DFT results

## rhombohedral CrFrS₂ in No. 166, noncollinear tetrahedral spin configuration
PBEsol results
avg. NN distance rNN: 2.682 Å

## Nb3Au in P4/nmm
PET-OMat-S (machine-learned potential) results
formation energy from the elements: -0.09 eV atom⁻¹

## monoclinic C₂H₄O₂SSe in No. 7, at 1.5 GPa
HSE06+D3(BJ) results
lowest ω_opt(Γ) (< 0 if imaginary): 39.51 cm^-1

## triclinic C₃H₅NTe₂ in No. 2
rVV10 results
volume: 15.0 Å^3/atom

## hexagonal Ga₂La in No. 191, (112̄0)-plane biaxial strain: -3.6%, cell clamped out of plane
r2SCAN results
lowest ω_opt(Γ) (< 0 if imaginary): 82.79 cm^-1

## rhombohedral Br₆PtSr in No. 148
PBEsol results
bulk modulus: 25 GPa

## monoclinic Se₂Sr in No. 15
HSE06 results
remark: doubtful: differences from other cells or methods may come from unequal k-meshes, smearings or other settings
theoretical minimum vertical band gap: 1.290 eV

## orthorhombic BaCaCdP₂ in No. 36, using the BaCaZnP₂ cell parameters
B1WC results
theoretical energy gap: 1.66 eV

## tetragonal In₃N₇Sc₄ in No. 139, ordered, space group I4/mmm, 19% unlike pairs
TPSS results
remark: doubtful: it includes the strain energy of another functional's geometry
formation energy from the elements: -1.04 eV atom⁻¹

## MnFe3Al2 in Cmmm, at 6 GPa
vdW-DF2 results
average DOS within approximately ±0.2 eV of the Fermi level: 0.934 states/eV per atom
spin polarization near EF: 40.37 %
largest single-site spin moment (m_max): 1.398 μB

## PtZn2Ge in P63/mmc, +3% biaxial strain in the (0001) plane, other dimensions held
PET-OMat-S (machine-learned potential) results
strain-induced change in total energy: 23.64 meV per atom
average in-plane normal stress (+ tensile, − compressive): 6.965 GPa

## monoclinic HfIn₅N₆ in No. 12
PET-OMat-S (machine-learned potential) results
remark: without LO-TO splitting
highest Γ-point phonon frequency: 503 cm^-1